DFT (r2SCAN) run on PtRe on amorphous HfSiO4 (remark: a learned potential made the glass; this method failed a lab check: effective work function on HfO₂) finished: effective work function = 4.882 eV